Calculated properties

- HfTiSnSiO<sub>8</sub> (I-4m2): PBEsol (remark: doubtful: the cell and its end members may not have kept one structure) energy of mixing ΔE<sub>mix</sub> (reference states: Hf<sub>2</sub>SnSiO<sub>8</sub> and Ti<sub>2</sub>SnSiO<sub>8</sub>, both in space group I-4m2) -16.50 meV per atom